perovskite CaTiO3 with 1 Ca replaced by Na and 1 Ti by Ta in a supercell of 8 formula units (single quasi-random supercell, zero stress) was studied in PBEsol (remark: not checked against measurements; the perovskite cell's tilts and polarity may come from its cation order), where its E_form from 0.875 perovskite-type CaTiO3 and 0.125 perovskite-type NaTaO3 equals 24.9 meV per formula unit.